We ran r2SCAN+SOC on KBr (Pm-3m, #221) and found that its SOC-induced valence-band spin splitting is 0.00 meV, its spin-splitting parameter α of the valence band is 0.00 eV Å, its spin splitting of the conduction band is 0.00 meV and its SOC-induced spin-splitting parameter α (conduction band) is 0.00 eV Å.
We ran r2SCAN on ZrIrCu4 (F-43m, #216) and found that its Zr 4d PDOS per atom integrated over occupied states is 3.3, its mean energy of the filled zirconium 4d states measured from the Fermi level is -2.57 eV, its Ir 5d PDOS per atom integrated over occupied states is 8.2, its mean energy of the filled iridium 5d states measured from the Fermi level is -2.31 eV, its Cu 3d PDOS per atom integrated over occupied states is 9.7 and its mean energy of the filled copper 3d states measured from the Fermi level is -3.18 eV.
When Y2TaNbSi2 (P-4m2, #115) is calculated with r2SCAN, the ΔEf is -0.7 eV atom⁻¹.
When PdIBr (P2_1/c, #14) is calculated with r2SCAN+rVV10, the mean atomic volume is 29 Å³/atom.